Calculated properties

SevenNet-l3i5 (machine-learned potential) run on CuI2O6 (space group P21), F substituting for O (site 3 of 6), 1 in 24 finished: energy of substitution = -1.3 eV
r2SCAN meta-GGA run on tetragonal Pd₆CuGa (space group P4/mmm, #123) finished: a = 5.465 Å, unit cell dimension c = 3.856 Å
BLYP run on (010) monoclinic ordered CdS₀.₇₅Te₀.₂₅ surface (space group Cm, #8), slab thickness = 8.5 Å finished: computed direct band gap = 1.803 eV
GGA-PBEsol run on (111) cubic Mg₆Bi₂N surface (space group Fm3̄m, #225), slab thickness = 20.8 Å finished: γ_surf = 0.6 J/m^2
r2SCAN meta-GGA run on tetragonal ScTiSi (space group P4/nmm, #129) finished: a = 3.888 Å, unit cell dimension c = 7.212 Å, density ρ = 3.683 g cm⁻³, mean nearest-neighbor separation = 2.731 Å, minimum distance between any two atoms = 2.686 Å
GGA-PBEsol run on Ba4Zn3CdO4S4 (space group Cm) finished: ΔHf = -1.8 eV atom⁻¹
r2SCAN meta-GGA run on ThPbI2Br4 (space group Cc) finished: ΔHf = -1.6 eV atom⁻¹
r2SCAN meta-GGA run on CrB-type HfAl (space group Cmcm, #63) finished: N(E) within ~0.2 eV of EF = 0.525 states/eV per atom, Fermi velocity averaged over the Fermi surface = 5.147 10⁵ m/s
r²SCAN+rVV10 run on InPbClI2 (space group Cmcm), sheet, 2 layers finished: me* = 0.55 m_e
HSE12s run on (100) orthorhombic Cu₂InSn surface (space group Pmmn, #59), slab thickness = 8.1 Å finished: computed E_gap = 0.0 eV
SCAN run on (010) monoclinic barium disulfide surface (space group C2/c, #15), slab thickness = 7.0 Å finished: ionization potential (IP) = 3.5 eV
HISS run on (112̄0) rhombohedral CdAlSbS surface (space group R3m, #160), slab thickness = 6.4 Å (remark: doubtful: it includes the strain energy of another functional's geometry) finished: γ_surf = 0.5 J/m^2
r²SCAN+SOC run on (100) tetragonal LaTiAlGe₂ surface (space group I4̄m2, #119), slab thickness = 8.1 Å finished: computed E_gap = 0.0 eV
LAK run on (101̄0) trigonal KRhSe₂ surface (space group P3̄m1, #164), slab thickness = 6.6 Å finished: ionization potential (IP) = 4.6 eV
HSE06 hybrid DFT run on orthorhombic strontium tetraborate (space group Pmn2₁, #31), H_O defect (site 3 of 4), on 1 of 28 sublattice sites finished: energy of substitution = 7.2 eV
PET-OMat-S (machine-learned potential) run on monoclinic MnTiVS₄ (space group Cm, #8) finished: softest optical mode frequency at q = 0 (negative if unstable) = 112.1 1/cm
r²SCAN+SOC run on tetragonal SrLa₂Ag (space group P4mm, #99), neutral V_Sr defect, periodic cell with 32 atoms finished: N(E) within ~0.4 eV of EF = 1.145 states/eV per atom
r2SCAN meta-GGA run on orthorhombic Bi₂Al₄O₉ (space group Pbam, #55), Cd_Al defect (6-fold site), on 1 of 8 sublattice sites (remark: doubtful) finished: energy of substitution = 7.7 eV
HSE06 hybrid DFT run on monoclinic Ga₂AlAsSe₃ (space group Cm, #8) finished: a = 13.13 Å, unit-cell edge length b = 3.898 Å, unit cell dimension c = 6.859 Å, density ρ = 4.581 g cm⁻³, mean nearest-neighbor separation = 2.391 Å, angle β between the conventional lattice vectors a and c = 98.85 °
SCAN run on trigonal AlB₅P₄As₂ (space group P3m1, #156), neutral V_As defect (3-fold site), supercell size: 36 atoms, reference: pure elements (remark: doubtful: it includes the strain energy of another functional's geometry) finished: E_form = 2.8 eV
GGA-PBEsol run on orthorhombic Ba₂CdS₃ (space group Pnma, #62), Sc_Ba defect (10-fold site), on 1 of 16 sublattice sites finished: energy of substitution = 2.3 eV
r2SCAN meta-GGA run on In7As5Sb2 (space group Immm), neutral Sb vacancy, 28-atom cell, from the pure elements finished: E_form = 0.1 eV
GGA-PBEsol run on Mg2ZnO3 (space group Cmc21), (100) surface, 4.9 Å film finished: ionization potential (IP) = 5.2 eV
GGA-PBEsol run on (100) monoclinic RhCuSe₄ surface (space group P2/m, #10), slab thickness = 9.6 Å finished: γ_surf = 0.4 J/m^2